Calculated properties

| Formula | Space group | Method | Result |
|---|---|---|---|
| Hf₃NbCN₃ | Pmm2, #25 | r²SCAN-L | formation enthalpy -1.6 eV/atom |
| Cd₂Mg₂S₃Se | Pmm2, #25 | DFT (PBEsol) | low-frequency dielectric constant 8 |